Computed values

Crystal & Symmetry & System & Theory & Energy relative to the unstrained cell [meV/atom] & Uniaxial stress, positive in tension [GPa] \\
\hline
hexagonal Cs$_3$Cl$_2$Br & P-6m2 & +1.6% axial strain in the [0001] direction & LDA & 0.799 & 0.405 \\